Calculated properties

A neutral Mg vacancy in Ca$_{3}$Mg$_{4}$Ge$_{4}$ (No. 12) (33-atom supercell, elemental reference states) was studied in PBEsol, where its defect formation energy equals 1.10 eV.
A neutral Hf-on-Rh antisite in HfMnIrRh (F-43m) (32-atom cell, from the pure elements) was studied in BEEF-vdW (remark: doubtful: it includes the strain energy of another functional's geometry), where its defect formation energy equals 2.25 eV.
Within HSE06, a neutral Mo vacancy (next to 4 S and 2 Te) in Mo$_{4}$S$_{3}$Se$_{2}$Te$_{3}$ (No. 6) (24-atom supercell, elemental reference states) (remark: doubtful: it includes the strain energy of another functional's geometry) is found to have a defect formation energy of 5.43 eV.
Within SevenNet-0 (machine-learned potential), a neutral N vacancy (next to 6 In) in YSc2In3N6 (P4/mmm) (48-atom cell, from the pure elements) is found to have a defect formation energy of 1.15 eV.
A neutral Ru antisite on the Pt site (site 1 of 5) in RuPt$_{14}$Pd (No. 123) (32-atom supercell, elemental reference states) was studied in PET-MAD-S 1.6 (machine-learned potential), where its defect formation energy equals 0.12 eV.
Within PBEsol, a neutral Sn vacancy in Ti$_{6}$Sn$_{2}$O (No. 225) (36-atom supercell, elemental reference states) is found to have a defect formation energy of 3.10 eV.
A neutral Mg vacancy (3-fold site) in RbMg4Sb3 (R-3m) (32-atom cell, from the pure elements) was studied in r2SCAN, where its defect formation energy equals 2.65 eV.
A neutral K vacancy (4-fold site) in K$_{6}$Fe$_{2}$O$_{5}$ (No. 8) (26-atom supercell, elemental reference states) was studied in r2SCAN (remark: doubtful: a label or description may not fit the structure that was computed), where its defect formation energy equals 1.02 eV.